Simulation summary

With r2SCAN+U, we obtain for tetragonal lithium gadolinium copper fluoride LiGdCu2F8 [I422] a mean Bader basin volume (Li) of 3.7 Å³, a mean Bader basin volume (Gd) of 13.5 Å³, a mean Bader basin volume (Cu) of 9.8 Å³ and a mean Bader basin volume (F) of 13.3 Å³. With r2SCAN meta-GGA, we obtain for Sr2Mg17 [P63/mmc] a mean Bader basin volume (Sr) of 23.8 Å³ and a mean Bader basin volume (Mg) of 21.9 Å³. Calculations on tetragonal barium gold gallium silicide Ba2Au4Ga3Si [P-4m2] with r2SCAN meta-GGA yield a mean Bader basin volume (Ba) of 25.2 Å³, a mean Bader basin volume (Au) of 26.4 Å³, a mean Bader basin volume (Ga) of 17.1 Å³ and a mean Bader basin volume (Si) of 18.2 Å³. With r2SCAN meta-GGA, we obtain for tetragonal potassium actinium rhenium nitride K2AcReN4 [I-4] a mean Bader basin volume (K) of 21.5 Å³, a mean Bader basin volume (Ac) of 26.8 Å³, a mean Bader basin volume (Re) of 13.7 Å³ and a mean Bader basin volume (N) of 20.8 Å³. Calculations on Sr2MgRh4P3 [P-4m2] with r2SCAN meta-GGA yield a mean Bader basin volume (Sr) of 16.4 Å³, a mean Bader basin volume (Mg) of 5.8 Å³, a mean Bader basin volume (Rh) of 20.0 Å³ and a mean Bader basin volume (P) of 18.1 Å³. Calculations on monoclinic CH4MoN2O4 [P2/c] with r2SCAN+rVV10 yield a mean Bader basin volume (Mo) of 9.4 Å³, a mean Bader basin volume (C) of 3.5 Å³, a mean Bader basin volume (O) of 15.5 Å³, a mean Bader basin volume (N) of 15.2 Å³ and a mean Bader basin volume (H) of 3.1 Å³. Calculations on CsRb2Ca2Cl7 [I4/mmm] with r2SCAN+rVV10 yield a mean Bader basin volume (Cs) of 38.4 Å³, a mean Bader basin volume (Rb) of 30.2 Å³, a mean Bader basin volume (Ca) of 12.4 Å³ and a mean Bader basin volume (Cl) of 35.4 Å³. Calculations on Ba5LaO6 [C2/m] with r2SCAN meta-GGA yield a mean Bader basin volume (Ba) of 25.2 Å³, a mean Bader basin volume (La) of 19.7 Å³ and a mean Bader basin volume (O) of 16.5 Å³. Calculations on In3Ga13 [Pmm2] with r2SCAN meta-GGA yield a mean Bader basin volume (In) of 22.9 Å³ and a mean Bader basin volume (Ga) of 19.2 Å³. Calculations on monoclinic C15H14O3 [Pc] with r2SCAN+rVV10 yield a mean Bader basin volume (C) of 9.9 Å³, a mean Bader basin volume (H) of 6.1 Å³ and a mean Bader basin volume (O) of 15.1 Å³. Calculations on RbUNbO6 [Imma] with r2SCAN meta-GGA yield a mean Bader basin volume (Rb) of 31.4 Å³, a mean Bader basin volume (U) of 14.2 Å³, a mean Bader basin volume (Nb) of 8.9 Å³ and a mean Bader basin volume (O) of 16.6 Å³. With r2SCAN+U, we obtain for triclinic rubidium neptunium fluoride Rb5Np2F12 [P-1] a mean Bader basin volume (Rb) of 26.1 Å³, a mean Bader basin volume (Np) of 16.6 Å³ and a mean Bader basin volume (F) of 16.2 Å³. With r2SCAN+rVV10, we obtain for orthorhombic Sr-Ca-Cd-Bi compound SrCaCdBi2 [Cmc2_1] a mean Bader basin volume (Sr) of 21.1 Å³, a mean Bader basin volume (Ca) of 17.2 Å³, a mean Bader basin volume (Cd) of 26.5 Å³ and a mean Bader basin volume (Bi) of 51.2 Å³. With r2SCAN meta-GGA, we obtain for orthorhombic Mn4MoSiC [Cmc2_1] a mean Bader basin volume (Mo) of 15.2 Å³, a mean Bader basin volume (Mn) of 10.6 Å³, a mean Bader basin volume (Si) of 14.2 Å³ and a mean Bader basin volume (C) of 9.5 Å³. With r2SCAN meta-GGA, we obtain for monoclinic Sr-Ag-Al compound Sr3Ag3Al [C2/m] a mean Bader basin volume (Sr) of 22.9 Å³, a mean Bader basin volume (Ag) of 38.0 Å³ and a mean Bader basin volume (Al) of 20.9 Å³. With r2SCAN+U, we obtain for tetragonal CrNiSbO6 [P4_2nm] a mean Bader basin volume (Ni) of 8.2 Å³, a mean Bader basin volume (Cr) of 6.5 Å³, a mean Bader basin volume (Sb) of 8.9 Å³ and a mean Bader basin volume (O) of 11.5 Å³. Calculations on triclinic C28H20Cl6N4 [P-1] with r2SCAN+rVV10 yield a mean Bader basin volume (C) of 9.9 Å³, a mean Bader basin volume (H) of 6.2 Å³, a mean Bader basin volume (N) of 15.4 Å³ and a mean Bader basin volume (Cl) of 30.7 Å³. Calculations on Li2Ti2Ir2GaSi [P-4m2] with r2SCAN meta-GGA yield a mean Bader basin volume (Li) of 3.0 Å³, a mean Bader basin volume (Ti) of 10.3 Å³, a mean Bader basin volume (Ir) of 25.5 Å³, a mean Bader basin volume (Ga) of 15.6 Å³ and a mean Bader basin volume (Si) of 15.5 Å³. Calculations on GeSe [I4/m] with r2SCAN+rVV10 yield a mean Bader basin volume (Ge) of 25.7 Å³ and a mean Bader basin volume (Se) of 29.6 Å³. With r2SCAN meta-GGA, we obtain for orthorhombic Ca-Fe-Al compound CaFe2Al10 [Cmcm] a mean Bader basin volume (Ca) of 13.0 Å³, a mean Bader basin volume (Fe) of 25.9 Å³ and a mean Bader basin volume (Al) of 13.8 Å³. Calculations on monoclinic cesium cerium plutonium selenide Cs3CePu2Se6 [C2/m] with r2SCAN+rVV10 yield a mean Bader basin volume (Cs) of 38.3 Å³, a mean Bader basin volume (Ce) of 21.7 Å³, a mean Bader basin volume (Pu) of 22.2 Å³ and a mean Bader basin volume (Se) of 38.1 Å³. With r2SCAN meta-GGA, we obtain for orthorhombic La-Zn compound LaZn3 [Pmmn] a mean Bader basin volume (La) of 24.9 Å³ and a mean Bader basin volume (Zn) of 19.4 Å³. Calculations on cubic yttrium iron antimonide YFe4Sb12 [Im-3] with r2SCAN meta-GGA yield a mean Bader basin volume (Y) of 17.6 Å³, a mean Bader basin volume (Fe) of 13.3 Å³ and a mean Bader basin volume (Sb) of 26.2 Å³. Calculations on hexagonal Y-Zr compound YZr3 [P6_3/mmc] with r2SCAN meta-GGA yield a mean Bader basin volume (Y) of 18.5 Å³ and a mean Bader basin volume (Zr) of 27.6 Å³.